OScY3 (Pm-3m, No. 221) by DFT-r2SCAN => lattice constant a 4.875 Å
Co3Sc2Si (P63/mmc, No. 194) by HISS => density of states within about 0.4 eV of the Fermi level 0.455 states/eV per atom
Pb3S4SeSn2 (Imm2, No. 44) by WC => theoretical gap between filled and empty levels 0.086 eV
GaNbO4 (I41md, No. 109), neutral niobium-on-gallium antisite (Nb_Ga), calculated in a cell of 36 atoms by DFT-HSE06 => mean outward shift of the defect site's first shell of neighbours 0.030 Å, largest shift of a host atom 0.139 Å
La4PtSSeTe (Imma, No. 74) by DFT-HSE06 => density of states within about 0.4 eV of the Fermi level 0.536 states/eV per atom
Al3Ga2P5 (I-4m2, No. 119), germanium-on-phosphorus substitution (Ge_P) (site 1 of 3), 1 out of 25 by DSH => theoretical widest gap near the Fermi level 1.749 eV, largest spin moment on one atom 0.159 μB
BaNiPdZn (R3m, No. 160), (11-20) slab, d_slab = 8.6 Å by DFT-r2SCAN => surface energy 0.91 J/m2
LiF2H (R-3m) by PET-MAD-S 1.6 (machine-learned potential) => volume 8.3 Å³/atom
Cu4Ni2Sc (I4/mmm, No. 139) by DFT (LDA) (remark: doubtful: it includes the strain energy of another functional's geometry) => formation energy -0.15 eV/atom
Hf3S2SeTe3, neutral Se-on-Te antisite in a sheet, 36-atom cell by DFT-r2SCAN => ionization energy 5.06 eV
TaNbCo8Al2 (P3m1), neutral Al vacancy (next to 3 Al, 12 Co and 1 Ta), 36-atom cell, from the pure elements by SevenNet-l3i5 (machine-learned potential) => formation energy 2.18 eV
Cu2SSe3SiZn (P1, No. 1), neutral copper monovacancy (V_Cu), 40-atom simulation cell, with respect to the elemental phases by MACE-MPA-0 (machine-learned potential) => formation energy 0.14 eV
AuCaSr2 (Pnma, No. 62), (0 1 0) slab, d_slab = 5.2 Å by r2SCAN+SOC => theoretical band gap 0.00 eV
Ga8P2As3Sb3 (Pm), neutral Ga vacancy (site 4 of 8), 32-atom cell, from the pure elements by SOGGA11 (remark: doubtful: it includes the strain energy of another functional's geometry) => formation energy 2.14 eV
GeSiTiZr (Pm, No. 6), (0 1 0) slab, d_slab = 9.2 Å by vdW-DF3-opt2 => work function 4.01 eV
BrCl2OTa (C2/m, No. 12), neutral tantalum monovacancy (V_Ta), calculated in a cell of 30 atoms by vdW-DF2 => theoretical widest gap near the Fermi level 1.556 eV, theoretical gap between filled and empty levels 0.076 eV
PtTe2, titanium-on-platinum substitution (Ti_Pt) in a sheet, 1 out of 12 by DFT-r2SCAN => substitution energy -0.67 eV
C2Nb2TiW (Pm, No. 6), nitrogen-on-carbon substitution (N_C) (next to 5 Nb and 1 Ti), 1 out of 8 by DFT-r2SCAN => substitution energy -1.56 eV
CoSn8 (P31m), neutral Sn vacancy (next to 1 Co and 8 Sn), 27-atom cell by DFT-PBEsol => mean outward shift of the defect site's first shell of neighbours 0.011 Å, largest shift of a host atom 0.323 Å
AlGe2LaTi (I-4m2, No. 119), (1 0 0) slab, d_slab = 8.1 Å by DFT (LDA) => density of states within about 0.2 eV of the Fermi level 0.854 states/eV per atom
Al2Ga3N5 (Imm2, No. 44), lead-on-gallium substitution (Pb_Ga) (site 1 of 2), 1 out of 15 by DFT-PBEsol => net spin moment of the cell 0.926 μB, largest spin moment on one atom 0.155 μB
MnRu6V5 (Cmmm, No. 65), (0 1 0) slab, d_slab = 6.3 Å by PBEsol+DMFT (remark: not the ground state) => largest lasting moment of a d shell in the paramagnet 3.182 μB, largest instantaneous moment of a d shell 3.437 μB
PbVAsO6 (P312), neutral V interstitial, 27-atom cell, from the pure elements by r2SCAN+rVV10 (remark: doubtful: the run may have ended in a false, metastable or unconverged electronic or spin state) => formation energy -2.99 eV
GaInS2 (C2/c, No. 15), (0 1 0) slab, d_slab = 11.9 Å by r2SCAN+SOC => ionization energy 5.83 eV
F6HgLiRb (P312, No. 149) by DFT-r2SCAN => density of states within about 0.4 eV of the Fermi level 0.607 states/eV per atom
Al5Co4Ir (P4/mmm, No. 123), (1 1 0) slab, d_slab = 8.1 Å by DFT-PBEsol => surface energy 2.38 J/m2
YAuSi (P-6m2), neutral Si-on-Au antisite, 36-atom cell by HSE12s => density of states within about 0.4 eV of the Fermi level 0.407 states/eV per atom
F2HTl (I4/mcm, No. 140) by DFT-PBEsol => theoretical band gap 3.31 eV
GaGeSbSe (P3m1, No. 156) by r2SCAN+D3(BJ) => mean electron effective mass 0.17 m_e
cubic Br6IrK2, (1 1 1) slab, d_slab = 11.7 Å by DFT-HSE06 (remark: doubtful: the cells may be in different spin or electronic states, so their differences needn't come from the stated change) => density of states within about 0.2 eV of the Fermi level 0.670 states/eV per atom
NbRh3 (Pm-3m, No. 221), aluminum-on-rhodium substitution (Al_Rh), with 4.17% aluminum by DFT-r2SCAN => lattice constant a 3.869 Å, mean distance from the doped site to its 12 nearest neighbours 2.745 Å, change in volume per atom 0.248 %
IrLaSb (P31m, No. 157), neutral antimony monovacancy (V_Sb), calculated in a cell of 27 atoms by DFT-r2SCAN => density of states within about 0.4 eV of the Fermi level 0.378 states/eV per atom